DFT results

ordered In<sub>0.25</sub>Al<sub>0.75</sub>P<sub>0.75</sub>As<sub>0.25</sub> (space group P3m1) by LAK => formation energy -0.61 eV per atom